| Compound | Space group | System | Theory | Remark | net spin magnetisation per cell [μ_B] | Maximum atom-resolved spin moment [μ_B] |
|---|---|---|---|---|---|---|
| In3GaSe3S | P3m1 | Pb substituting for In (site 1 of 3), under +3% of biaxial strain in the (0001) plane (on the ordered crystal's own axes), 1 in 12 | PBE+D3(BJ) | doubtful: the moment doesn't fit the electron count, so bands are partly filled on this k-mesh | 0.667 | 0.102 |